{"formula": "Nb3FeBi6O18", "sg": "P1, no. 1", "xc": "r2SCAN", "magnetic moment [μB per atom]": 0.00}